Simulation summary

According to the study of a defect (r2SCAN, against HSE06's band edges), an O interstitial in Ga$_2$SiSe [I-42d, tetragonal] has a formation energy of the defect with the Fermi level at mid-gap, under growth conditions that favour it of 1.89 eV and a formation energy of the interstitial with the Fermi level at midgap, referenced to the pure element of -2.65 eV.
At the r2SCAN+U level, V$_{16}$InMg$_3$O$_{36}$ [I4, tetragonal] (remark: the magnetic order is undecided) shows a magnetization M of 0.02 μB per atom.
At the HSE06 (on a learned potential's structures, which DFT didn't relax again where its forces were small, with any size correction from that potential's own relaxations, and in HSE06's lattice) level, rock-salt baria shows a HSE06 migration energy for vacancy-mediated O diffusion along the most favorable pathway of 0.80 eV.
At the the study of a defect (r2SCAN+rVV10, against HSE06's band edges) level, a Cr-for-Al substitution in ordered AlSb$_{0.5}$As$_{0.5}$ [I-42d, tetragonal] shows a formation energy of the defect with the Fermi level at mid-gap, under growth conditions that favour it of 1.53 eV.
At the HSE06 with spin-orbit coupling level, PdGeTe4 [P2/m] shows a decrease in the HSE06 bandgap on including SOC of 0.00 eV.
At the r2SCAN meta-GGA level, Ti3FeNi12 [P-6m2] shows a volume of 11.3 Å³ per atom.
According to r2SCAN meta-GGA, Sn$_{16}$PoS$_{31}$ [R3m, rhombohedral] has a magnetization M of 0.00 μB per atom.
At the r2SCAN meta-GGA level, Pt$_5$CoFe$_2$ [P4/mmm, tetragonal] (elements: metals) shows a minimum anti-site pair energy of -0.09 eV.
According to r2SCAN+rVV10, alpha-anhydrous magnesium chloride has a mass density of 2.38 g/cm³ and a crystal binding energy relative to isolated atoms of 3.71 eV per atom. As measured, MgCl2 (R-3m) has a density of 2.339 g/cm³ (chloromagnesite, calculated from cell, X-ray) and a cohesive energy of 247.4 kcal/mol (298 K).
At the r2SCAN meta-GGA level, GaNi$_2$Sc [P6$_3$/mmc, hexagonal] shows a magnetization M of 0.00 μB per atom.
According to r2SCAN meta-GGA, 1T-MnSe2 [P-3m1] (remark: the magnetic order is undecided) has a magnetization M of 1.00 μB per atom. Measurements on MnSe2 (P-3m1) find a saturation moment per atom of 1.3 μB (monolayer, film, approximate, MBE-grown on GaSe-seeded GaAs).
At the r2SCAN+U+rVV10 level, CrIn$_3$O$_6$ [R-3, rhombohedral] shows a bulk modulus K of 184 GPa.
According to r2SCAN meta-GGA, ordered SrSe$_{0.2}$S$_{0.8}$ [I4/mmm, tetragonal] has a formation energy per atom of -2.44 eV per atom.
At the r2SCAN meta-GGA level, the (110) surface of ScGaN2 [Pmc21] shows an electron affinity (semilocal DFT) of 1.89 eV and an ionisation potential from a semi-local functional of 4.78 eV.
At the derived from a search for surface states (r2SCAN+rVV10) level, Cu$_3$TaTe$_4$ (copper tantalum telluride) [P-43m, cubic] shows a semilocal E$_g$(surface)/E$_g$(bulk) of 95 %.
According to r2SCAN+rVV10, with faces that a learned potential relaxed and DFT didn't, InSi$_2$Bi [I-42d, tetragonal] has an energy of formation of a 5 nm nanocrystal based on surface slabs optimised with an ML potential instead of DFT of 0.473 eV per atom.
According to r2SCAN meta-GGA, CaFe2As2 [I4/mmm] has a crystal elongation from the Wulff construction of 1, an ECS flatness of 1.568, a surface energy weighted by Wulff facet area fractions of 0.69 J m-2 and an E$_f$ of a 5 nm nanoparticle of -0.471 eV per atom.
According to r2SCAN+rVV10, famatinite Cu$_3$SbS$_4$ [I-42m, tetragonal] has a magnetization M of 0.00 μB per atom.
According to r2SCAN+rVV10, the (100) surface of CaTe [Pm-3m] has a surface energy γ of 0.31 J m-2.
According to r2SCAN meta-GGA, Ba16InAl31O64 [P1] has a volume of 15.0 Å³ per atom.
According to r2SCAN meta-GGA, In18TiMo2O36 [P1] has a formation energy per atom of -1.86 eV per atom.
According to HSE06 hybrid DFT, ZnCdCa$_{14}$O$_{16}$ [P4/mmm, tetragonal] has a theoretical E$_g$ of 4.47 eV.
According to HSE06 hybrid DFT, Bi$_3$LaO$_4$Br$_4$ [Amm2, orthorhombic] has a theoretical E$_g$ of 3.15 eV.
According to RPA, on RPBE's structures, the (111) facet of Nb$_5$HfC$_6$ [C2/m, monoclinic] (sites: 1) has an adsorption energy ΔE$_{ads}$ of O at the random-phase approximation (RPA) level of -1.52 eV.